First-principles data

| Compound | Space group | Theory | Remark | ΔE_ads of H2O [eV] |
|---|---|---|---|---|
| (01-12) BaZnO2 surface | P3_121 | r²SCAN | with the H2O split | -2.11 |
| (001) Zr3GeO8 surface | I-42m | r²SCAN | with the H2O split | -1.27 |
| (100) Y3Fe5O12 surface | Ia-3d | r²SCAN | with the H2O split | -2.23 |